Simulation summary

We ran DFT (r2SCAN) on AgPu$_{2}$Ru (space group P4/mmm, #123) and found that its L* value is 80, its a* value is -2, its CIELAB b* is 3 and its C* is 4.
When C$_{22}$H$_{12}$S (space group P2$_{1}$, #4) is calculated with r2SCAN+rVV10, the EFG tensor eigenvalue V$_{zz}$ for S is -19.4 ×10²¹ V/m², the S-site field-gradient asymmetry parameter is 0.90, the S quadrupolar coupling constant C$_{Q}$ (absolute value) is 32.5 MHz and the maximum sulfur nuclear quadrupole resonance (NQR) frequency is 18.3 MHz.